Simulation summary

Sc2Te3 (C2/m), holes; r2SCAN with spin–orbit coupling (remark: The undoped crystal's own electrons and holes change the coefficient by 10 μV/K or more up to 10¹⁹ per cm³ at 300 K, up to 10²⁰ at 600 K and up to 10²⁰ at 900 K, and the second set's often at heavier doping and lower temperature too. Those values, of which some even have their sign reversed, hang on the overlap, and on giving electrons and holes the same relaxation time. r2SCAN can close a real gap. HSE06 gives these bands a gap of 0.22 eV); S (600 K, doping 1e+18 cm⁻³): -15 μV/K; S (600 K, doping 1e+19 cm⁻³): 0 μV/K; S (600 K, doping 1e+20 cm⁻³): 78 μV/K
cristobalite-type GeO₂ (P4₁2₁2), free carriers (electrons); HSE06 with spin–orbit coupling; S (600 K, doping 1e+18 cm⁻³): -480 μV/K; S (600 K, doping 1e+19 cm⁻³): -285 μV/K; S (600 K, doping 1e+20 cm⁻³): -114 μV/K